- Sr$_{3}$NiO$_{4}$ [R-3c, #167]: SOGGA formation energy -2.22 eV per atom
- CdCuSb$_{2}$ [Amm2, #38]: HSE06 calculated band gap 0.00 eV